Calculated properties

crystal, system, functional, remark, result
bare Ge(100) in the p(2×2) buckled-dimer reconstruction, "Si atom (in Cl3Si; bonded to 3 Cl, and to Ge of the surface) of the adsorbed product of the step SiCl3* → SiCl2* + Cl* (earlier: Si2Cl6 dissociates at its bond to SiCl3; SiCl3 = trichlorosilyl), θ = 0.78 nm⁻²", r²SCAN+rVV10, the product may have lower forms, minimum bond distance r_min(Si–Cl) 2.03 angstrom; maximum Si–Cl bond length 2.07 angstrom; silicon–germanium bond distance to the surface 2.39 angstrom; vertical distance above the highest heavy atom of the adsorbate-free surface 1.5 angstrom
"SiO2(101) (α-cristobalite, 4.9 NH2 nm⁻²)", "Si atom (in Cl5Si2; bonded to 3 Cl and Si) of the adsorbed product of the step N-H* + Si2Cl6 → N-Si(SiCl3)Cl2* + HCl (SiCl3 = trichlorosilyl), θ = 0.61 nm⁻²", r²SCAN+rVV10, "one of several forms of this termination; the surface is metastable, as it has a lower form; the product may have lower forms", minimum bond distance r_min(Si–Cl) 2.04 angstrom; maximum Si–Cl bond length 2.05 angstrom; Si–Si bond length 2.35 angstrom; vertical distance above the highest heavy atom of the adsorbate-free surface 2.1 angstrom
pristine wurtzite ZnO(10-10), "Si atom (in Cl3Si; bonded to 3 Cl, and to Zn of the surface) of the adsorbed product of the step SiCl3* → SiCl2* + Cl* (earlier: Si2Cl6 dissociates at its bond to SiCl3; SiCl3 = trichlorosilyl), θ = 0.75 nm⁻²", r²SCAN+rVV10, the product may have lower forms, minimum bond distance r_min(Si–Cl) 2.05 angstrom; maximum Si–Cl bond length 2.18 angstrom; silicon–zinc bond distance to the surface 2.34 angstrom; vertical distance above the highest heavy atom of the adsorbate-free surface 2.4 angstrom
bare rutile TiO2(110), "Si atom (in Cl3Si; bonded to 3 Cl, and to Ti of the surface) of the adsorbed product of the step Si2Cl6 → SiCl3* + SiCl3* (SiCl3 = trichlorosilyl), coverage 0.87 per nm²", r²SCAN+rVV10, the product may have lower forms, minimum bond distance r_min(Si–Cl) 2.05 angstrom; maximum Si–Cl bond length 2.18 angstrom; silicon–titanium bond distance to the surface 2.69 angstrom; vertical distance above the highest heavy atom of the adsorbate-free surface 1.4 angstrom
bare InP(110), "Si atom (in Cl3Si; bonded to 3 Cl, and to P of the surface) of the adsorbed product of the step Si2Cl6 → SiCl3* + SiCl3* (SiCl3 = trichlorosilyl), coverage 0.68 per nm²", r²SCAN+rVV10, the product may have lower forms, minimum bond distance r_min(Si–Cl) 2.03 angstrom; maximum Si–Cl bond length 2.07 angstrom; silicon–phosphorus bond distance to the surface 2.20 angstrom; vertical distance above the highest heavy atom of the adsorbate-free surface 1.5 angstrom
bare GaAs (110) substrate, "Si atom (in Cl5Si2; bonded to 2 Cl and Si, and to As of the surface) of reacted Si2Cl6 (split into Cl5Si2 (on As) and Cl (on Ga)), θ = 0.74 nm⁻²", r²SCAN+rVV10, other products may be lower, minimum bond distance r_min(Si–Cl) 2.04 angstrom; maximum Si–Cl bond length 2.07 angstrom; Si–Si bond length 2.37 angstrom; silicon–arsenic bond distance to the surface 2.32 angstrom; vertical distance above the highest heavy atom of the adsorbate-free surface 1.7 angstrom